DFT results

With r²SCAN's bands fitted to HSE06's (with spin-orbit coupling), we obtain for tungsten molybdenum telluride (W3MoTe8) (P63/mmc, No. 194) (temperature: 900, bands: hse06, carriers: electrons, doping: 19) a HSE06+SOC band gap of the bands used of 1.15 eV.